Computed values

## ferroelectric o-phase (Pca21) Hf0.5Zr0.5O2 (001) layer between two grounded Ti-terminated TiN (111) contacts, 8 cation planes thick, ordered alloy, rock-salt TiN strained to fit the film, abrupt single-domain model, polarization counted from cubic fluorite, with 1/2 O added and 1/2 H added for each outermost cation at its top interface, polarized toward the top interface, planes counted from the interface that the polarization points away from
r2SCAN+rVV10 results
remark: not checked against measurements
out-of-plane polar cation-anion offset in cation plane 2: 0.28 Å
out-of-plane polar cation-anion offset in cation plane 3: 0.29 Å
out-of-plane polar cation-anion offset in cation plane 4: 0.29 Å
out-of-plane polar cation-anion offset in cation plane 5: 0.30 Å
out-of-plane polar cation-anion offset in cation plane 6: 0.30 Å
out-of-plane polar cation-anion offset in cation plane 7: 0.31 Å